Calculated properties

formula	space group	functional	result
orthorhombic rubidium lead fluoride RbPb2F5	#71	DFT-r2SCAN	electron density-of-states effective mass 1.1 m_0; CB effective density of states at room temperature 2.8e+19 per cm³; spacing of the two lowest CBs 0.94 eV; effective mass of holes 4.7 m_0; mh* (DOS) 11 m_0; effective DOS Nv (T = 300 K) 8.7e+20 per cm³
monoclinic CaO12P4Sn	#15	DFT-r2SCAN	electron density-of-states effective mass 5.2 m_0; CB effective density of states at room temperature 2.9e+20 per cm³; spacing of the two lowest CBs 0.00 eV; effective mass of holes 3.1 m_0; mh* (DOS) 5.4 m_0; effective DOS Nv (T = 300 K) 3.1e+20 per cm³
triclinic C13H13NO2S	#2	r2SCAN+rVV10	electron density-of-states effective mass 7.1 m_0; CB effective density of states at room temperature 4.7e+20 per cm³; spacing of the two lowest CBs 0.08 eV; effective mass of holes 27 m_0; mh* (DOS) 14 m_0; effective DOS Nv (T = 300 K) 1.3e+21 per cm³
trigonal barium manganese iron oxide Ba3MnFe2O8	#164	r2SCAN+U	electron density-of-states effective mass 5.7 m_0; CB effective density of states at room temperature 3.4e+20 per cm³; separation between the lowest conduction band and the next one of the same spin 0.29 eV; effective mass of holes 5.1 m_0; mh* (DOS) 7.9 m_0; effective DOS Nv (T = 300 K) 5.6e+20 per cm³
monoclinic C6H6Br2O3	#15	r2SCAN+rVV10	electron density-of-states effective mass 4.6 m_0; CB effective density of states at room temperature 2.5e+20 per cm³; spacing of the two lowest CBs 0.00 eV; effective mass of holes 2.9 m_0; mh* (DOS) 5.8 m_0; effective DOS Nv (T = 300 K) 3.5e+20 per cm³
Rb3LuSi2O7	P63/mmc	DFT-r2SCAN	electron density-of-states effective mass 0.54 m_0; CB effective density of states at room temperature 1e+19 per cm³; spacing of the two lowest CBs 0.55 eV; effective mass of holes 3.1 m_0; mh* (DOS) 4.6 m_0; effective DOS Nv (T = 300 K) 2.5e+20 per cm³
rhombohedral silver lead cadmium chloride Ag2PbCdCl6	#148	r2SCAN+rVV10	electron density-of-states effective mass 0.69 m_0; CB effective density of states at room temperature 1.4e+19 per cm³; spacing of the two lowest CBs 0.89 eV; effective mass of holes 4.4 m_0; mh* (DOS) 14 m_0; effective DOS Nv (T = 300 K) 1.3e+21 per cm³
Ba2Ag2CoO2Se2	I4/mmm	DFT-r2SCAN	electron density-of-states effective mass 0.53 m_0; CB effective density of states at room temperature 9.7e+18 per cm³; separation between the lowest conduction band and the next one of the same spin 0.50 eV; effective mass of holes 0.90 m_0; mh* (DOS) 1.5 m_0; effective DOS Nv (T = 300 K) 4.7e+19 per cm³
RbKCaH4	I4mm	DFT-r2SCAN	electron density-of-states effective mass 3.3 m_0; CB effective density of states at room temperature 1.5e+20 per cm³; spacing of the two lowest CBs 0.95 eV; effective mass of holes 3.0 m_0; mh* (DOS) 9.9 m_0; effective DOS Nv (T = 300 K) 7.8e+20 per cm³
monoclinic barium aluminum sulfide Ba2Al2S5	#15	r2SCAN+rVV10	electron density-of-states effective mass 0.74 m_0; CB effective density of states at room temperature 1.6e+19 per cm³; spacing of the two lowest CBs 0.08 eV; effective mass of holes 2.7 m_0; mh* (DOS) 4.3 m_0; effective DOS Nv (T = 300 K) 2.3e+20 per cm³
KCoMnCl5	C2/c	r2SCAN+U+rVV10	electron density-of-states effective mass 14 m_0; CB effective density of states at room temperature 1.3e+21 per cm³; separation between the lowest conduction band and the next one of the same spin 0.00 eV; effective mass of holes 5.4 m_0; mh* (DOS) 5.6 m_0; effective DOS Nv (T = 300 K) 3.4e+20 per cm³
rhombohedral hafnium nitride chloride	#166	r2SCAN+rVV10	electron density-of-states effective mass 3.1 m_0; CB effective density of states at room temperature 1.4e+20 per cm³; spacing of the two lowest CBs 1.22 eV; effective mass of holes 1.2 m_0; mh* (DOS) 1.2 m_0; effective DOS Nv (T = 300 K) 3.2e+19 per cm³
Sr2(NO3)(OH)3	P-62m	DFT-r2SCAN	electron density-of-states effective mass 2.8 m_0; CB effective density of states at room temperature 1.1e+20 per cm³; spacing of the two lowest CBs 4.32 eV; effective mass of holes 5.7 m_0; mh* (DOS) 12 m_0; effective DOS Nv (T = 300 K) 1.1e+21 per cm³
rhombohedral cobalt gold sulfide CoAuS2	#166	DFT-r2SCAN	electron density-of-states effective mass 1.9 m_0; CB effective density of states at room temperature 6.5e+19 per cm³; spacing of the two lowest CBs 1.64 eV; effective mass of holes 0.98 m_0; mh* (DOS) 2.5 m_0; effective DOS Nv (T = 300 K) 1e+20 per cm³
orthorhombic CEu2O5	#63	DFT-r2SCAN	electron density-of-states effective mass 5.0 m_0; CB effective density of states at room temperature 2.8e+20 per cm³; separation between the lowest conduction band and the next one of the same spin 0.00 eV; energy of the opposite-spin conduction band minimum above the CBM 3.92 eV; effective mass of holes 4.3 m_0; mh* (DOS) 2.6 m_0
monoclinic Cl6Ga2I2Mn	#12	r2SCAN+U+rVV10	electron density-of-states effective mass 0.42 m_0; CB effective density of states at room temperature 6.7e+18 per cm³; separation between the lowest conduction band and the next one of the same spin 0.57 eV; energy of the opposite-spin conduction band minimum above the CBM 0.17 eV; effective mass of holes 7.2 m_0; mh* (DOS) 8.3 m_0
rhombohedral rubidium potassium zinc arsenide Rb2K2ZnAs2	#166	r2SCAN+rVV10	electron density-of-states effective mass 0.26 m_0; CB effective density of states at room temperature 3.4e+18 per cm³; spacing of the two lowest CBs 1.77 eV; effective mass of holes 3.0 m_0; mh* (DOS) 6.4 m_0; effective DOS Nv (T = 300 K) 4e+20 per cm³
Pb2MnTeO6	Fm-3m	r2SCAN+U	electron density-of-states effective mass 0.48 m_0; CB effective density of states at room temperature 8.5e+18 per cm³; separation between the lowest conduction band and the next one of the same spin 0.18 eV; effective mass of holes 0.83 m_0; mh* (DOS) 2.0 m_0; effective DOS Nv (T = 300 K) 7.3e+19 per cm³
hexagonal AsClHg3S4	#186	DFT-r2SCAN	electron density-of-states effective mass 0.68 m_0; CB effective density of states at room temperature 1.4e+19 per cm³; spacing of the two lowest CBs 0.37 eV; effective mass of holes 2.0 m_0; mh* (DOS) 4.8 m_0; effective DOS Nv (T = 300 K) 2.7e+20 per cm³
C7H7BrOS	P212121	r2SCAN+rVV10	electron density-of-states effective mass 4.6 m_0; CB effective density of states at room temperature 2.5e+20 per cm³; spacing of the two lowest CBs 0.00 eV; effective mass of holes 11 m_0; mh* (DOS) 14 m_0; effective DOS Nv (T = 300 K) 1.3e+21 per cm³
orthorhombic potassium sodium plutonium oxide K2NaPuO5	#71	DFT-r2SCAN	electron density-of-states effective mass 9.1 m_0; CB effective density of states at room temperature 6.9e+20 per cm³; separation between the lowest conduction band and the next one of the same spin 0.00 eV; effective mass of holes 4.5 m_0; mh* (DOS) 6.9 m_0; effective DOS Nv (T = 300 K) 4.6e+20 per cm³
rhombohedral cesium hexafluorobismuthate	#148	DFT-r2SCAN	electron density-of-states effective mass 1.3 m_0; CB effective density of states at room temperature 3.8e+19 per cm³; effective mass of holes 20 m_0; mh* (DOS) 30 m_0; effective DOS Nv (T = 300 K) 4.1e+21 per cm³; ΔE(VB1–VB2) 0.00 eV
RbLaMgS3	Cmcm	r2SCAN+rVV10	electron density-of-states effective mass 0.90 m_0; CB effective density of states at room temperature 2.2e+19 per cm³; spacing of the two lowest CBs 0.24 eV; effective mass of holes 2.8 m_0; mh* (DOS) 7.5 m_0; effective DOS Nv (T = 300 K) 5.2e+20 per cm³
C9H7ClN2	P-1	r2SCAN+rVV10	electron density-of-states effective mass 10 m_0; CB effective density of states at room temperature 8.1e+20 per cm³; spacing of the two lowest CBs 0.12 eV; effective mass of holes 3.9 m_0; mh* (DOS) 10 m_0; effective DOS Nv (T = 300 K) 8.1e+20 per cm³
monoclinic BaCuO6Se2	#15	DFT-r2SCAN	electron density-of-states effective mass 15 m_0; CB effective density of states at room temperature 1.4e+21 per cm³; separation between the lowest conduction band and the next one of the same spin 0.00 eV; mh* (DOS) 14 m_0; effective DOS Nv (T = 300 K) 1.4e+21 per cm³; ΔE to next VB (same spin) 0.00 eV
hexagonal FrPo2Sc	#194	r2SCAN+rVV10	electron density-of-states effective mass 1.6 m_0; CB effective density of states at room temperature 5e+19 per cm³; spacing of the two lowest CBs 0.06 eV; effective mass of holes 0.46 m_0; mh* (DOS) 1.9 m_0; effective DOS Nv (T = 300 K) 6.6e+19 per cm³
MgSnMoO6	P42nm	DFT-r2SCAN	electron density-of-states effective mass 1.1 m_0; CB effective density of states at room temperature 2.8e+19 per cm³; spacing of the two lowest CBs 0.83 eV; effective mass of holes 2.0 m_0; mh* (DOS) 1.9 m_0; effective DOS Nv (T = 300 K) 6.7e+19 per cm³
monoclinic lithium copper neptunium selenide Li2Cu2NpSe4	#12	DFT-r2SCAN	electron density-of-states effective mass 9.4 m_0; CB effective density of states at room temperature 7.2e+20 per cm³; separation between the lowest conduction band and the next one of the same spin 0.01 eV; effective mass of holes 0.87 m_0; mh* (DOS) 1.6 m_0; effective DOS Nv (T = 300 K) 5.3e+19 per cm³
monoclinic silver phosphide Ag2P7	#12	DFT-r2SCAN	electron density-of-states effective mass 0.65 m_0; CB effective density of states at room temperature 1.3e+19 per cm³; spacing of the two lowest CBs 0.08 eV; effective mass of holes 1.0 m_0; mh* (DOS) 2.2 m_0; effective DOS Nv (T = 300 K) 8.1e+19 per cm³
monoclinic rubidium zinc oxide Rb2Zn3O4	#15	DFT-r2SCAN	electron density-of-states effective mass 0.30 m_0; CB effective density of states at room temperature 4.2e+18 per cm³; spacing of the two lowest CBs 2.87 eV; effective mass of holes 2.2 m_0; mh* (DOS) 2.5 m_0; effective DOS Nv (T = 300 K) 9.9e+19 per cm³
rhombohedral rubidium scandium uranium selenide Rb3Sc3USe8	#166	r2SCAN+rVV10	electron density-of-states effective mass 2.6 m_0; CB effective density of states at room temperature 1.1e+20 per cm³; separation between the lowest conduction band and the next one of the same spin 0.26 eV; energy of the opposite-spin conduction band minimum above the CBM 0.57 eV; effective mass of holes 1.2 m_0; mh* (DOS) 1.0 m_0
orthorhombic C6H4CoN4O2	#19	r2SCAN+rVV10	electron density-of-states effective mass 16 m_0; CB effective density of states at room temperature 1.6e+21 per cm³; separation between the lowest conduction band and the next one of the same spin 0.00 eV; effective mass of holes 24 m_0; mh* (DOS) 12 m_0; effective DOS Nv (T = 300 K) 1e+21 per cm³